At the DFT-r2SCAN level, the (110) face of Hf4RhCu intermetallic in P4/mmm, #123 (9.0 Å thick film) shows an average DOS within approximately ±0.2 eV of the Fermi level of 0.706 states/eV per atom. According to DFT-r2SCAN, the (10-10) face of Sc4AgZn2Al intermetallic in R-3m, #166 (6.8 Å thick film) has an average DOS within approximately ±0.2 eV of the Fermi level of 0.938 states/eV per atom. At the AM05 level, the (110) surface of Sr2AgGa in P4/mmm (5.4 Å film) (remark: doubtful) shows an average DOS within approximately ±0.2 eV of the Fermi level of 0.463 states/eV per atom. At the HSEsol level, the (100) face of MgMo2Si2 (magnesium molybdenum silicide) in P4/mbm, #127 (9.9 Å thick film) shows an average DOS within approximately ±0.2 eV of the Fermi level of 0.485 states/eV per atom. According to DFT-HSE06, the (100) face of Np2Ni2In intermetallic in P4/mbm, #127 (10.5 Å thick film) (remark: not the ground state) has an average DOS within approximately ±0.2 eV of the Fermi level of 0.448 states/eV per atom, an electron spin polarization in an energy window around E_F of 8.35 % and a maximum spin magnetic moment on a single atom of 3.687 μ_B. According to r2SCAN+D3(BJ)+SOC, In4SnTe5 in I4/mmm has an average DOS within approximately ±0.2 eV of the Fermi level of 0.483 states/eV per atom. At the DFT-PBEsol level, the (10-10) surface of VGaO3 in P63/mmc (5.5 Å film) shows an average DOS within approximately ±0.2 eV of the Fermi level of 0.209 states/eV per atom, an electron spin polarization in an energy window around E_F of 99.90 % and a maximum spin magnetic moment on a single atom of 1.545 μ_B. At the DFT-PBEsol level, the (10-11) face of Pd3S2 (palladium sulfide) in R32, #155 (13.1 Å thick film) shows an average DOS within approximately ±0.2 eV of the Fermi level of 0.406 states/eV per atom. At the DFT-HSE06 level, the (10-10) surface of Ba2Au6ZnGa in R-3m (7.9 Å film) shows an average DOS within approximately ±0.2 eV of the Fermi level of 0.321 states/eV per atom. At the HISS level, PdIn intermetallic in C2/m, #12 shows an average DOS within approximately ±0.2 eV of the Fermi level of 0.289 states/eV per atom. At the r2SCAN+SOC level, the (101) face of V8W intermetallic in I4/mmm, #139 (11.3 Å thick film) shows an average DOS within approximately ±0.2 eV of the Fermi level of 1.250 states/eV per atom. At the DFT-r2SCAN level, the (100) face of Ti2Co2Al intermetallic in P4/mbm, #127 (6.8 Å thick film) shows an average DOS within approximately ±0.2 eV of the Fermi level of 0.971 states/eV per atom. At the DFT-PBEsol level, the (010) face of SrPtZn intermetallic in Pnma, #62 (6.7 Å thick film) shows an average DOS within approximately ±0.2 eV of the Fermi level of 0.350 states/eV per atom. According to HSE12s, CoCu8 intermetallic in I4/mmm, #139 has an average DOS within approximately ±0.2 eV of the Fermi level of 0.228 states/eV per atom, an electron spin polarization in an energy window around E_F of -4.15 % and a maximum spin magnetic moment on a single atom of 2.018 μ_B. At the rVV10 level, a 2D slab of Nb2AgF12 (niobium silver fluoride) in P-1, #2 (2-layer-thick film) shows an average DOS within approximately ±0.2 eV of the Fermi level of 0.376 states/eV per atom. According to DFT-r2SCAN, the (001) face of Ca4IrPt intermetallic in C2/c, #15 (10.5 Å thick film) has an average DOS within approximately ±0.2 eV of the Fermi level of 0.535 states/eV per atom. According to DFT-PBEsol, Ti5Ge (titanium germanide) in Cmmm, #65 has an average DOS within approximately ±0.2 eV of the Fermi level of 1.143 states/eV per atom. According to DFT-PBEsol, the (001) face of FeCo2Al8 intermetallic in Immm, #71 (5.3 Å thick film) (remark: not the ground state) has an average DOS within approximately ±0.2 eV of the Fermi level of 0.499 states/eV per atom and a maximum spin magnetic moment on a single atom of 0.000 μ_B. At the PBEsol+SOC level, CoGe in Pnma shows an average DOS within approximately ±0.2 eV of the Fermi level of 0.795 states/eV per atom. According to r2SCAN+SOC, the (110) surface of Hf5TiRh4 in P4/mmm (9.2 Å film) has an average DOS within approximately ±0.2 eV of the Fermi level of 0.654 states/eV per atom. According to r2SCAN+rVV10, NiCu2Sn4 intermetallic in R-3m, #166 has an average DOS within approximately ±0.2 eV of the Fermi level of 0.366 states/eV per atom. At the optPBE-vdW level, the (100) face of Ti3Sn intermetallic in I4/mmm, #139 (8.0 Å thick film) shows an average DOS within approximately ±0.2 eV of the Fermi level of 1.253 states/eV per atom. At the r2SCAN+rVV10 level, the (0001) surface of Sc4Ir2Rh in R-3m (14.6 Å film) shows an average DOS within approximately ±0.2 eV of the Fermi level of 0.553 states/eV per atom. According to BEEF-vdW, the (101) face of MgSc5Zn4 intermetallic in P4/mmm, #123 (9.7 Å thick film) has an average DOS within approximately ±0.2 eV of the Fermi level of 1.265 states/eV per atom. According to DFT-r2SCAN, the (010) face of AuAl intermetallic in Pnma, #62 (8.8 Å thick film) (remark: doubtful) has an average DOS within approximately ±0.2 eV of the Fermi level of 0.243 states/eV per atom. According to DFT-HSE06, the (001) surface of SrZn in Pnma (15.5 Å film) has an average DOS within approximately ±0.2 eV of the Fermi level of 0.672 states/eV per atom. At the TM level, the (110) face of MgGa intermetallic in Cmcm, #63 (11.0 Å thick film) (remark: doubtful) shows an average DOS within approximately ±0.2 eV of the Fermi level of 0.277 states/eV per atom. At the DFT-PBEsol level, the (100) surface of ScNi2Al2 in P4/nmm (7.6 Å film) shows an average DOS within approximately ±0.2 eV of the Fermi level of 0.541 states/eV per atom. At the DFT-HSE06 level, PrGeSi in Imma, #74 shows an average DOS within approximately ±0.2 eV of the Fermi level of 0.359 states/eV per atom, an electron spin polarization in an energy window around E_F of 7.28 % and a maximum spin magnetic moment on a single atom of 1.993 μ_B. According to DFT-r2SCAN, the (10-10) surface of Zr2TiAl3 in P63/mmc (4.7 Å film) has an average DOS within approximately ±0.2 eV of the Fermi level of 1.208 states/eV per atom. According to vdW-DF3-opt2, the (10-10) face of Ti3Cu4Si2 (titanium copper silicide) in P-62m, #189 (10.5 Å thick film) has an average DOS within approximately ±0.2 eV of the Fermi level of 0.662 states/eV per atom. At the DFT-r2SCAN level, the (11-20) surface of WMo2Ru3 in P-6m2 (8.2 Å film) shows an average DOS within approximately ±0.2 eV of the Fermi level of 0.863 states/eV per atom.